Simulation summary

- MgTi2Mo [P4/mmm], (110) surface, 11.4 Å film: WC density of states within about 0.2 eV of the Fermi level 1.256 states/eV per atom
- Mn2Ni4Zn3 [C2/m]: DFT (LDA) (remark: doubtful: it includes the strain energy of another functional's geometry) formation energy -0.11 eV per atom
- wolframite-type GaTaO4, phosphorus-for-oxygen substitution (P_O) (next to 1 Ga and 2 Ta), substituted fraction x = 1/16: DFT-PBEsol net spin moment of the cell 1 μB, largest spin moment on one atom 0.119 μB
- Nb6C5N [P-31m], neutral nitrogen-on-carbon antisite (N_C) (site 3 of 3), supercell size: 36 atoms: optB88-vdW density of states within about 0.4 eV of the Fermi level 0.428 states/eV per atom
- CaScPt2Ga2 [P-3m1]: DFT-PBEsol formation energy -0.97 eV per atom
- glaserite-type Cs1.5Na0.5MoO4, neutral oxygen-site vacancy (V_O) (2-fold site), supercell size: 28 atoms: DFT-r2SCAN theoretical widest gap near the Fermi level 2.834 eV, theoretical gap between filled and empty levels 1.875 eV
- TiNiAl2 [Cmcm], (001)-oriented surface, 6.2 Å slab: DFT-r2SCAN work function 3.98 eV
- LaVO4 [I41/a], (001) surface, 5.9 Å film: r2SCAN+D3(BJ)-ATM electron affinity 3.36 eV
- zinc-blende MnSe [F-43m]: SCAN magnetic moment 2.50 μB per atom
- LiCaSb [Pnma], neutral native antimony interstitial (Sb_i), supercell size: 24 atoms: BEEF-vdW theoretical gap between filled and empty levels 0.000 eV
- Mg8Bi [I4/mmm], (100)-oriented surface, 9.7 Å slab: DFT-HSE06 work function 3.53 eV
- Ti3Cu4Si2 [P-62m]: PET-MAD-S 1.6 (machine-learned potential) lowest optical phonon at the zone centre (negative if imaginary) 120.0 cm⁻¹
- Ti8Cd3Cu [C2/m]: DFT-r2SCAN density of states within about 0.4 eV of the Fermi level 0.763 states/eV per atom
- WTiMo2Se8 [Cm], nitrogen-for-selenium substitution (N_Se) (site 4 of 8), substituted fraction x = 1/16: r2SCAN+D3(BJ)-ATM (remark: doubtful: the cells may differ in a second way, such as a distortion that only some of them made, so their differences needn't come from the stated change) density of states within about 0.4 eV of the Fermi level 0.269 states/eV per atom
- MgHf2Zr [P4mm], (110)-oriented surface, 8.8 Å slab: r2SCAN+SOC work function 3.75 eV
- ordered GaP0.6As0.4 [C2]: DFT-r2SCAN shortest distance between two atoms 2.362 Å
- Nb2TiC3 [C2/m], neutral carbon-site vacancy (V_C) (site 1 of 2), 36-atom supercell, referenced to the pure elements: DFT-PBEsol formation energy 0.17 eV
- Au3AgIn3Sn [Pmm2]: DFT-r2SCAN density of states within about 0.4 eV of the Fermi level 0.307 states/eV per atom
- V6PdAl [Pm-3]: DFT-HSE06 density of states within about 0.4 eV of the Fermi level 0.829 states/eV per atom
- Ni3Si4 [C2/m]: DFT (LDA) density of states within about 0.2 eV of the Fermi level 0.335 states/eV per atom
- Sn2Ge13Si [P3m1], neutral Sn-on-Ge antisite (site 9 of 13), 48-atom cell, from the pure elements: SCAN+rVV10 (remark: doubtful: it includes the strain energy of another functional's geometry) formation energy 0.14 eV
- SrPtAl2Si [I4mm], (100)-oriented surface, 8.4 Å slab: DFT-PBEsol surface energy 1.21 J/m²
- TiPdAl [P63/mmc], neutral aluminum-site vacancy (V_Al), 36-atom supercell, referenced to the pure elements: DFT-HSE06 (remark: doubtful: it includes the strain energy of another functional's geometry) formation energy 2.29 eV
- MgNiSn2 [Cmmm], (100)-oriented surface, 6.9 Å slab: DFT-HSE06 work function 4.29 eV
- Sc2CoAl4Ge2 [I4/mmm], copper-for-germanium substitution (Cu_Ge), substituted fraction x = 1/8: vdW-DF3-opt1 (remark: doubtful: it includes the strain energy of another functional's geometry) substitution energy 1.09 eV
- ZnGeO3 [Pnma], (001) surface, 10.0 Å film: SCAN+rVV10 (remark: doubtful: it includes the strain energy of another functional's geometry) surface energy 1.65 J/m²
- ordered CsLaS0.5Se1.5 [P3m1], arsenic-for-selenium substitution (As_Se) (site 2 of 3), 8.33% As substitution: DFT-r2SCAN lattice constant a 4.438 Å, lattice constant c 16.67 Å, mean distance from the doped site to its 3 nearest neighbours 3.067 Å, change in volume per atom 0.231 %
- K3TiTa2O9 [P-3m1], neutral Ta vacancy, 30-atom cell, from the pure elements: DFT-r2SCAN (remark: doubtful: the cell, or its vacuum, may be too small for this result) formation energy 19.10 eV
- ordered LiTiPtAl0.75Ga0.25 [I4mm]: DFT-r2SCAN volume 15.1 Å³ per atom
- In4Al2AsSb5 [C2]: MACE-MPA-0 (machine-learned potential) transverse speed of sound in a polycrystal 1.965 km/s, elastic Debye temperature 204.8 K
- YScIn2N4 [C2/m], neutral Sc-on-In antisite (site 2 of 2), 32-atom cell: DFT-r2SCAN mean outward shift of the defect site's first shell of neighbours -0.034 Å, largest shift of a host atom 0.055 Å
- ordered Cd0.25Mg0.625Zn0.125Te [Amm2]: DFT-HSE06 volume 33.4 Å³ per atom